First-principles data

- LaPdPb2Si (I4mm), on the lattice of LaPdGe2Si: rev-vdW-DF2 theoretical band gap 0.0 eV
- CsInBiH (cesium indium bismuth hydride) (P3m1): DFT-PBEsol elastic constant C44 12.33 GPa, Poisson's ratio (Hill average) 0.266, longitudinal speed of sound in a polycrystal 2.442 km/s, transverse speed of sound in a polycrystal 1.378 km/s, elastic Debye temperature 143.3 K
- Cu₂Cs₂Cl₂IBr (Amm2): DFT-r2SCAN formation energy -1.3 eV per atom
- quaternary Heusler CoFeMnSi: DFT-PBEsol formation energy -0.4 eV per atom
- Sc₃GaN₄ (scandium gallium nitride) (I4/mmm): r2SCANh theoretical smallest direct gap 1.588 eV
- Nb₂Mn₃Si (niobium manganese silicide) (R3̄m): DFT-r2SCAN magnetic moment 0.7 μB per atom
- SeOF2 (P1): MACE-MPA-0+D3(BJ) (machine-learned potential) (remark: without LO-TO splitting) highest zone-center phonon 933 cm⁻¹
- LiAgIn2Se3Te (P1): DFT-PBEsol bulk modulus 38 GPa